Simulation summary

- hydroxylated m-ZrO2(-111) at a bridging OH coverage of 4.5 nm⁻², surface Zr atom (bonded to 8 O; 1.9 Å below the adsorbate-free surface's top heavy atom) beside intact adsorbed CF3COOH, surface concentration Γ = 0.75 nm⁻²: r²SCAN ΔSCF on r²SCAN+rVV10 geometries (remark: its lab check passed, but had no case like this; at best metastable, as a reacted form is lower; a bond of the surface opens; less sure for a transition metal in a compound) Zr 3d5/2 CLS relative to the substrate component 0.21 eV, initial-state part of BE(Zr 3d5/2) − BE(substrate Zr 3d5/2) 0.15 eV, final-state component of the Zr 3d5/2 CLS (referenced to the substrate line) 0.06 eV